When Hg3 Te4 Tl2 (C2/c, monoclinic) is calculated with r²SCAN+rVV10, the electron effective mass is 0.15 electron masses.
When Co1 Mn3 Ni2 O24 P6 (P1, triclinic) is calculated with r²SCAN+U, the electron effective mass is 8.30 electron masses.
When HgSb2F12 (P-1) is calculated with r²SCAN+rVV10, the electron effective mass is 0.74 electron masses.
We ran r²SCAN on Ag2 S6 Sc2 U1 (C2/m, monoclinic) and found that its electron effective mass is 20.00 electron masses.
When Cs5 H3 I2 (C2/m, monoclinic) is calculated with r²SCAN+rVV10, the electron effective mass is 0.95 electron masses.
When Br4 F2 Hf1 Tl2 (C2/m, monoclinic) is calculated with r²SCAN+rVV10, the electron effective mass is 1.20 electron masses.
When C$_{6}$H$_{8}$Cl$_{2}$CuN$_{4}$ (P$\bar{1}$, triclinic) is calculated with r²SCAN+rVV10, the electron effective mass is 17.00 electron masses.
When Ba2TbTaO6 (Fm-3m) is calculated with r²SCAN, the electron effective mass is 0.64 electron masses.
When Mn5 O24 P6 W1 (P1, triclinic) is calculated with r²SCAN+U, the electron effective mass is 2.50 electron masses.
When BaSiAs2 (I-42d) is calculated with r²SCAN+rVV10, the electron effective mass is 0.45 electron masses.
When Rb3Ca(PO4)2 (C2/m) is calculated with r²SCAN, the electron effective mass is 1.30 electron masses.
We ran r²SCAN+rVV10 on tetraindium tritelluride (In$_{4}$Te$_{3}$) (Pnnm, orthorhombic) and found that its electron effective mass is 0.19 electron masses.